Calculations on Ni3Pt7 (P4/mmm) with DFT-r2SCAN yield a theoretical density of 18.22 g cm⁻³, a formation energy ΔEcp relative to the most competing phases of 21 meV/atom, an E_coh per atom of 5.47 eV per atom and a DOS at the Fermi level of 1.20 per eV per atom.
Calculations on MgV47N24 (Cm) with DFT-r2SCAN yield a theoretical density of 6.13 g cm⁻³, a formation energy ΔEcp relative to the most competing phases of 16 meV/atom, an E_coh per atom of 5.74 eV per atom and a DOS at the Fermi level of 0.49 per eV per atom.